DFT results

Compound; Space group; Case; Method; Remark; E_form [eV per atom]
hexagonal BaVS3; P63/mmc; -; PBE; -; -1.39
CsLuSeTe; Pmm2, no. 25; -; PET-OMat-S (machine-learned potential); -; -1.29
ScGa2BN4; P3m1, no. 156; -; MACE-MPA-0 (machine-learned potential); -; -0.64
MgCdZnO3 (magnesium cadmium zinc oxide); P3m1, no. 156; -; PBE; -; -1.63
AlWCo6 intermetallic; P-6m2, no. 187; -; PET-OMat-S (machine-learned potential); -; -0.12
ScGaAlN3 (scandium gallium aluminum nitride); P3m1, no. 156; -; LDA; -; -1.38
MgSnO2 (magnesium tin oxide); P42mc, no. 105; -; r2SCAN; -; -1.89
RhCo2Al3; P-3m1; -; PBE; -; -0.74
VMoSe2Te2; -; isolated sheet; PBEsol+SOC; doubtful: it includes the strain energy of another functional's geometry; -0.44
LaTi2SbO6; Cm, no. 8; -; MACE-MPA-0 (machine-learned potential); -; -2.76
KLaTi2O6 (potassium lanthanum titanium oxide); Fm-3m, no. 225; -; PBEsol; -; -3.13
MgZn3S2Se2; P3m1; -; PET-MAD-S 1.6 (machine-learned potential); -; -1.10
PdNiSn2 intermetallic; Pmn21, no. 31; -; PBEsol; -; -0.39
NbMoAl10 intermetallic; R-3, no. 148; -; MS2; doubtful: it includes the strain energy of another functional's geometry; -0.25
ordered PbGe0.75Sn0.25; Pmm2, no. 25; -; LDA; -; 0.24
TiGeO4; P63mc, no. 186; -; PBEsol; doubtful; -2.37
ZrTi2N3 (zirconium titanium nitride); P-3m1, no. 164; -; PBEsol; -; -1.92
BaSrZr2O6; P4/mmm; -; PBEsol; -; -3.37
Mg3Zn2CdSe6 (magnesium zinc cadmium selenide); P31m, no. 157; -; PBEsol; -; -0.91
NiCu2Al3 intermetallic; Fmm2, no. 42; -; PBE; doubtful: it includes the strain energy of another functional's geometry; -0.15
MgZnSi (magnesium zinc silicide); P-6m2, no. 187; -; PET-MAD-S 1.6 (machine-learned potential); doubtful: it relaxed to a cell whose proportions differ from the given one's by over 8%; 0.02
Hf2TiNb2N5 (hafnium titanium niobium nitride); R3m, no. 160; -; PET-OMat-S (machine-learned potential); -; -1.47
ZrSi5N8; Pm, no. 6; -; PBE; doubtful: it includes the strain energy of another functional's geometry; -1.13
Ba2ScTaO6; P4/mmm; -; WC; doubtful: it includes the strain energy of another functional's geometry; -3.23